r2SCAN run on Zr2Ti3NbN6 in Pmm2, neutral Ti vacancy (site 1 of 3), 48-atom cell finished: mean radial displacement of the defect's first coordination shell (positive outward) = 0.127 angstrom, maximum host-atom displacement Δr_max = 0.138 angstrom
r2SCAN run on TaNi₆Zn intermetallic in #187, neutral Zn on the Ni site (site 1 of 2), supercell of 24 atoms finished: mean radial displacement of the defect's first coordination shell (positive outward) = 0.020 angstrom, maximum host-atom displacement Δr_max = 0.094 angstrom
PBEsol run on K₂RbSbBr₆ in #146, Se on the Br site (site 2 of 2), site fraction 1/18 finished: substitution energy E_sub = 2.46 eV
HSE06 run on Ta₃MnRu₂ intermetallic in #123, (110) facet, d_slab = 8.6 Å (remark: doubtful: it includes the strain energy of another functional's geometry) finished: γ_surf = 2.76 J/m^2
PBEsol run on BaPt₄In intermetallic in #216, Sr on the Ba site, site fraction 1/4 finished: density of states within about 0.4 eV of the Fermi energy = 0.379 states/eV per atom
HSE06 run on Ta₂Nb₃Te₄ (tantalum niobium telluride) in #8 finished: computed energy gap = 0.00 eV
PBEsol run on Ca₂MnGe₂ (calcium manganese germanide) in #12, neutral vacancy on the Ca sublattice (5-fold site), 30-atom supercell, elemental reference states finished: ΔEf = 2.49 eV
r2SCAN run on In₂ZnS₂Se₂ in #1, P on the Se site (site 2 of 2), site fraction 1/10 finished: total magnetic moment per cell = 1 μ_B, maximum atom-resolved spin moment = 0.482 μ_B
PBEsol+SOC run on CeCo₂Ge₂ (cerium cobalt germanide) in #139, (100) facet, d_slab = 4.0 Å finished: maximum atom-resolved spin moment = 0.000 μ_B
HSE06 run on GaIn₂P₂As in #119 finished: computed energy gap = 1.19 eV
HSE06 run on (112̄0)-oriented ZnSnSbBi surface in #160, d_slab = 9.1 Å (remark: doubtful: this k-mesh is coarse for a metal) finished: conduction band minimum below the vacuum level = 4.28 eV
vdW-DF2 run on W2SeTe3 in P21/m, sheet, 2 layers finished: conduction band minimum below the vacuum level = 3.98 eV
rVV10 run on TiN₃Cl₃ in #2, O on the Cl site (site 3 of 3), 16.7% O substitution finished: total magnetic moment per cell = 1 μ_B, maximum atom-resolved spin moment = 0.213 μ_B
PBEsol run on CuBC₄N₄ (copper(I) tetracyanoborate) in #215, Bi on the C site, site fraction 1/16 finished: substitution energy E_sub = 3.90 eV
CAM-B3LYP run on In₈P₇Sb in #160, neutral Sb on the P site (site 6 of 7), supercell of 48 atoms finished: computed widest DOS gap near the Fermi level EF = 2.166 eV, computed energy of the lowest unoccupied state relative to the highest occupied state = 2.166 eV
rVV10 run on 1T-PtSe2 in P-3m1, B substituting for Pt, 1 in 9 finished: substitution energy E_sub = 2.64 eV
sX-LDA run on CdHgS₂ (cadmium mercury sulfide) in #33, (100) facet, d_slab = 14.3 Å finished: computed Eg (direct) = 1.450 eV
MACE-MPA-0 (machine-learned potential) run on Ca₂Y₃S₆ (calcium yttrium sulfide) in #12, neutral vacancy on the Ca sublattice, 33-atom supercell, elemental reference states finished: ΔEf = 2.22 eV
HSE06 run on Y₄P₄TeSe₃ in #8 finished: computed energy gap = 0.00 eV
r2SCAN run on LaRhNiSi₂ (lanthanum rhodium nickel silicide) in #119, Cu on the Ni site, site fraction 1/5 finished: density of states within about 0.4 eV of the Fermi energy = 0.728 states/eV per atom
r²SCAN+rVV10 run on VMnRuCo intermetallic in #216, (110) facet, d_slab = 8.2 Å (remark: doubtful) finished: magnetic moment per atom = 1.07 μB/atom
r2SCAN run on Ti₄NbGe₃ (titanium niobium germanide) in #140, (101) facet, d_slab = 11.3 Å finished: work function φ = 3.82 eV
PBEsol run on (101)-oriented Sr₂SbBr surface in #141, d_slab = 11.6 Å finished: computed energy gap = 1.12 eV
r2SCAN run on NaSe (disodium diselenide) in #194 finished: effective mass of electrons = 0.33 m_e
HSE06+D3 run on Al₂Si₂P₃Br₃ in #157, freestanding sheet, 1L (remark: doubtful) finished: valence band maximum below the vacuum level = 6.65 eV
r2SCAN run on Ru₅Co₇ intermetallic in #156 finished: lattice constant a = 2.620 angstrom, c-axis lattice parameter = 24.41 angstrom
r²SCAN+D3(BJ)-ATM run on SrTa2O6 in P-31m, (11-20) surface, 5.3 Å film finished: conduction band minimum below the vacuum level = 2.03 eV
r2SCAN run on HfTi₅Ga₆ intermetallic in #71, neutral vacancy on the Ga sublattice (next to 4 Ga, 2 Hf and 6 Ti), supercell of 36 atoms finished: density of states within about 0.4 eV of the Fermi energy = 0.675 states/eV per atom
TASK run on Hf3V2Se10 in P-1 finished: density of states within about 0.4 eV of the Fermi energy = 0.423 states/eV per atom, spin polarization P close to the Fermi level = 69.09 %, maximum atom-resolved spin moment = 1.788 μ_B
PBEsol+D3(BJ) run on In2S3 in R-3c, (11-20) surface, 6.6 Å film finished: valence band maximum below the vacuum level = 6.01 eV
CAM-B3LYP run on cotunnite HfO2 in Pnma, Cu substituting for Hf, 12.5% Cu (remark: doubtful) finished: computed widest DOS gap near the Fermi level EF = 4.366 eV; vs experimental value: undoped HfO2 (phase not stated): band gap 5.6 eV
SG4 run on MgBi₂Te₄ (magnesium bismuth telluride), freestanding sheet finished: valence band maximum below the vacuum level = 5.03 eV